CuP$_{10}$ (P$\bar{1}$, No. 2), S atom occupying a P lattice site, site 2i at 0.25 0.91 0.55 | r2SCAN+rVV10 with HSE06 band edges | full width at half maximum of the emission band at 300 K for hole capture at charge 0: 0.41 eV
Ag$_2$PSe$_3$ (P2$_1$2$_1$2$_1$, No. 19), I atom occupying a Se lattice site, site 4a at 0.21 0.88 0.74 | r2SCAN with HSE06 band edges | full width at half maximum of the emission band at 300 K for hole capture at charge -1: 0.27 eV
AlIn$_2$As$_3$ (I$\bar{4}$m2, No. 119), antisite As on the In sublattice | r2SCAN+rVV10 with HSE06 band edges | FWHM at 300 K of the luminescence from electron capture by a centre of charge +1: 0.24 eV
AgLaOTe (P4/nmm, No. 129), F atom occupying a Te lattice site | r2SCAN with HSE06 band edges (remark: further charges may be stable) | FWHM at 300 K of the luminescence from electron capture by a centre of charge 0: 0.35 eV
MgZnSe2 (Pmc21), V on Mg's site | r2SCAN+rVV10 with HSE06 band edges | full width at half maximum of the emission band at 300 K for hole capture at charge 0: 0.38 eV
AlSr$_3$Sb$_3$ (Cmce, No. 64), antisite Sb on the Al sublattice | r2SCAN+rVV10 with HSE06 band edges | FWHM at 300 K of the luminescence from electron capture by a centre of charge +1: 0.24 eV
Bi2Al4O9 (Pbam), Sn on Bi's site | r2SCAN with HSE06 band edges | full width at half maximum of the emission band at 300 K for hole capture at charge -1: 0.58 eV
Ba2NH (R-3m), Ba vacancy | r2SCAN with HSE06 band edges | FWHM at 300 K of the luminescence from electron capture by a centre of charge +4: 0.48 eV
wurtzite CdSe, Ta atom occupying a Cd lattice site | DD-RSH-CAM (remark: further charges may be stable) | full width at half maximum of the emission band at 300 K for hole capture at charge +1: 0.32 eV
CuCsS$_4$ (P2$_1$2$_1$2$_1$, No. 19), S monovacancy, site 4a at 0.18 0.9 0.1 | r2SCAN+rVV10 with HSE06 band edges (remark: further charges may be stable) | full width at half maximum of the emission band at 300 K for hole capture at charge -1: 0.45 eV
BiPO4 (P21/m), Sn on Bi's site | r2SCAN with HSE06 band edges (remark: further charges may be stable) | FWHM at 300 K of the luminescence from electron capture by a centre of charge 0: 0.74 eV
larnite (Ca$_2$SiO$_4$), F atom occupying an O lattice site, site 4e at 0.28 0.51 0.06 | r2SCAN with HSE06 band edges | full width at half maximum of the emission band at 300 K for hole capture at charge -1: 0.87 eV
MgN$_2$H$_6$Cl$_2$ (C2/m, No. 12), Cl monovacancy | r2SCAN+rVV10 with HSE06 band edges (remark: The perfect crystal gains by a distortion that a defect or a carrier set off in another calculation, so it is probably unstable at 0 K, and these numbers are for the undistorted form) | full width at half maximum of the emission band at 300 K for hole capture at charge 0: 0.68 eV
BeAg₂SiSe₄ (No. 82), P-on-Si substitution (P_{Si}) | r2SCAN with HSE06 band edges | full width at half maximum of the emission band at 300 K for hole capture at charge 0: 0.34 eV
V$_2$Te$_2$O$_9$ (P2$_1$/c, No. 14), antisite Te on the vanadium sublattice, site 4e at -0.0 0.25 0.04 | r2SCAN with HSE06 band edges | full width at half maximum of the emission band at 300 K for hole capture at charge 0: 0.55 eV
BeMgO$_2$ (Pna2$_1$, No. 33), antisite Be on the Mg sublattice | r2SCAN with HSE06 band edges | FWHM at 300 K of the luminescence from electron capture by a centre of charge +1: 0.96 eV